We ran HSE06 on Si2Se (space group Cmcm) and found that its calculated lowest direct bandgap is 0.50 eV, its calculated band-gap energy (incl. SOC) is 0.49 eV and its calculated direct gap Eg,dir with spin-orbit coupling included is 0.49 eV.